Relaxed structures from a DFT study of the step C5H5* + H* → CpH (earlier: CpH dissociates at a bond to H) on bare Ru(0001)

They can include metastable forms, forms that only their symmetry keeps from distorting, and reference structures, such as a clean host or a free molecule. Many lattices were held, and may come from another functional. Learned potentials proposed many of the starting structures, and made any amorphous part.

A slab (5 C, 6 H and 64 Ru atoms), relaxed in r2SCAN+rVV10 with the first 32 atoms held:
75
Lattice="10.788 0 0 -5.394 9.3427 0 0 0 19" pbc="T T F"
Ru 0 1.557 4.75
Ru 2.697 1.557 4.75
Ru 5.394 1.557 4.75
Ru 8.091 1.557 4.75
Ru -1.348 3.893 4.75
Ru 1.348 3.893 4.75
Ru 4.045 3.893 4.75
Ru 6.743 3.893 4.75
Ru -2.697 6.228 4.75
Ru 0 6.228 4.75
Ru 2.697 6.228 4.75
Ru 5.394 6.228 4.75
Ru -4.045 8.564 4.75
Ru -1.348 8.564 4.75
Ru 1.348 8.564 4.75
Ru 4.045 8.564 4.75
Ru 1.348 0.779 6.876
Ru 4.045 0.779 6.876
Ru 6.743 0.779 6.876
Ru 9.44 0.779 6.876
Ru 0 3.114 6.876
Ru 2.697 3.114 6.876
Ru 5.394 3.114 6.876
Ru 8.091 3.114 6.876
Ru -1.348 5.45 6.876
Ru 1.348 5.45 6.876
Ru 4.045 5.45 6.876
Ru 6.743 5.45 6.876
Ru -2.697 7.786 6.876
Ru 0 7.786 6.876
Ru 2.697 7.786 6.876
Ru 5.394 7.786 6.876
Ru 2.707 1.55 8.999
Ru 5.402 1.55 8.989
Ru 0.011 1.552 9.011
Ru 8.096 1.554 9.008
Ru -1.337 3.89 8.996
Ru 1.36 3.893 9.003
Ru 4.049 3.891 8.999
Ru 6.753 3.889 8.989
Ru -2.693 6.225 8.998
Ru 0.014 6.221 8.975
Ru 2.702 6.218 9.003
Ru 5.406 6.223 8.999
Ru -4.044 8.564 9.008
Ru -1.344 8.563 8.998
Ru 1.357 8.556 8.996
Ru 4.055 8.557 9.011
Ru 1.358 0.779 11.049
Ru 4.043 0.822 11.038
Ru 6.756 0.796 11.038
Ru 9.44 0.779 11.046
Ru 0.002 3.072 11.041
Ru 8.083 3.094 11.038
Ru 6.704 5.431 11.037
Ru 2.735 7.805 11.041
Ru 5.399 7.777 11.049
Ru 2.727 3.073 11.063
Ru 5.412 3.104 11.05
Ru -1.361 5.428 11.061
Ru 4.096 5.445 11.063
Ru -2.727 7.803 11.062
Ru 0.013 7.807 11.061
Ru 1.331 5.46 11.217
H 2.733 4.651 12.101
C -1.235 6.941 13.117
C -1.107 5.504 13.209
C 0.073 7.548 13.21
C 0.324 5.215 13.304
C 1.039 6.452 13.304
H -2.16 7.475 13.357
H 0.713 4.288 13.708
H -1.868 4.874 13.658
H 2.036 6.579 13.708
H 0.239 8.521 13.659

A slab (5 C, 6 H and 64 Ru atoms), relaxed in rev-vdW-DF2 with the first 32 atoms held:
75
Lattice="10.788 0 0 -5.394 9.3427 0 0 0 19" pbc="T T F"
Ru 0 1.557 4.75
Ru 2.697 1.557 4.75
Ru 5.394 1.557 4.75
Ru 8.091 1.557 4.75
Ru -1.348 3.893 4.75
Ru 1.348 3.893 4.75
Ru 4.045 3.893 4.75
Ru 6.743 3.893 4.75
Ru -2.697 6.228 4.75
Ru 0 6.228 4.75
Ru 2.697 6.228 4.75
Ru 5.394 6.228 4.75
Ru -4.045 8.564 4.75
Ru -1.348 8.564 4.75
Ru 1.348 8.564 4.75
Ru 4.045 8.564 4.75
Ru 1.348 0.779 6.876
Ru 4.045 0.779 6.876
Ru 6.743 0.779 6.876
Ru 9.44 0.779 6.876
Ru 0 3.114 6.876
Ru 2.697 3.114 6.876
Ru 5.394 3.114 6.876
Ru 8.091 3.114 6.876
Ru -1.348 5.45 6.876
Ru 1.348 5.45 6.876
Ru 4.045 5.45 6.876
Ru 6.743 5.45 6.876
Ru -2.697 7.786 6.876
Ru 0 7.786 6.876
Ru 2.697 7.786 6.876
Ru 5.394 7.786 6.876
Ru 0.009 1.555 9.016
Ru 2.706 1.55 9.004
Ru 5.401 1.551 8.994
Ru 8.094 1.555 9.014
Ru -1.338 3.89 9.002
Ru 1.359 3.894 9.009
Ru 4.049 3.891 9.004
Ru 6.751 3.89 8.994
Ru -2.695 6.227 9.003
Ru 0.013 6.221 8.981
Ru 2.701 6.219 9.009
Ru 5.405 6.224 9.004
Ru -4.045 8.564 9.014
Ru -1.346 8.563 9.003
Ru 1.356 8.557 9.002
Ru 4.052 8.557 9.016
Ru 1.356 0.779 11.066
Ru 4.044 0.819 11.054
Ru 6.753 0.795 11.056
Ru 9.438 0.779 11.062
Ru 0.002 3.073 11.057
Ru 2.725 3.076 11.077
Ru 5.412 3.104 11.066
Ru 8.082 3.097 11.056
Ru -1.363 5.428 11.074
Ru 4.092 5.445 11.077
Ru 6.706 5.431 11.054
Ru -2.725 7.802 11.078
Ru 0.012 7.808 11.074
Ru 2.734 7.805 11.057
Ru 5.397 7.778 11.065
Ru 1.331 5.46 11.226
H 2.74 4.647 12.137
C -1.24 6.943 13.129
C -1.111 5.5 13.222
C 0.074 7.552 13.221
C 0.326 5.209 13.313
C 1.044 6.452 13.313
H -2.169 7.479 13.385
H 0.715 4.278 13.729
H -1.873 4.866 13.683
H 2.046 6.581 13.729
H 0.242 8.529 13.683

A slab (5 C, 6 H and 64 Ru atoms), relaxed in PBEsol with the first 32 atoms held:
75
Lattice="10.788 0 0 -5.394 9.3427 0 0 0 19" pbc="T T F"
Ru 0 1.557 4.75
Ru 2.697 1.557 4.75
Ru 5.394 1.557 4.75
Ru 8.091 1.557 4.75
Ru -1.348 3.893 4.75
Ru 1.348 3.893 4.75
Ru 4.045 3.893 4.75
Ru 6.743 3.893 4.75
Ru -2.697 6.228 4.75
Ru 0 6.228 4.75
Ru 2.697 6.228 4.75
Ru 5.394 6.228 4.75
Ru -4.045 8.564 4.75
Ru -1.348 8.564 4.75
Ru 1.348 8.564 4.75
Ru 4.045 8.564 4.75
Ru 1.348 0.779 6.876
Ru 4.045 0.779 6.876
Ru 6.743 0.779 6.876
Ru 9.44 0.779 6.876
Ru 0 3.114 6.876
Ru 2.697 3.114 6.876
Ru 5.394 3.114 6.876
Ru 8.091 3.114 6.876
Ru -1.348 5.45 6.876
Ru 1.348 5.45 6.876
Ru 4.045 5.45 6.876
Ru 6.743 5.45 6.876
Ru -2.697 7.786 6.876
Ru 0 7.786 6.876
Ru 2.697 7.786 6.876
Ru 5.394 7.786 6.876
Ru 2.707 1.55 8.979
Ru 0.011 1.553 8.992
Ru 5.402 1.55 8.971
Ru 8.095 1.555 8.987
Ru -1.337 3.887 8.975
Ru 1.358 3.893 8.984
Ru 4.048 3.891 8.978
Ru 6.752 3.89 8.971
Ru -2.696 6.227 8.979
Ru 0.014 6.22 8.954
Ru 2.702 6.22 8.984
Ru 5.405 6.224 8.979
Ru -4.044 8.563 8.99
Ru -1.347 8.565 8.979
Ru 1.359 8.557 8.975
Ru 4.055 8.557 8.992
Ru 1.359 0.779 11.014
Ru 4.043 0.824 11.004
Ru 6.756 0.796 11.004
Ru 9.437 0.78 11.009
Ru 0.002 3.072 11.009
Ru 2.725 3.078 11.026
Ru 5.41 3.105 11.013
Ru 8.083 3.094 11.004
Ru -1.362 5.426 11.018
Ru 4.091 5.444 11.026
Ru 6.701 5.43 11.003
Ru -2.722 7.8 11.04
Ru 0.014 7.809 11.018
Ru 2.735 7.805 11.009
Ru 5.399 7.776 11.013
Ru 1.328 5.462 11.176
H 2.729 4.653 12.064
C -1.252 6.951 12.997
C -1.126 5.507 13.128
C 0.061 7.562 13.128
C 0.31 5.218 13.218
C 1.029 6.463 13.218
H -2.188 7.491 13.258
H -1.886 4.89 13.616
H 0.216 8.529 13.617
H 0.696 4.294 13.66
H 2.022 6.59 13.661
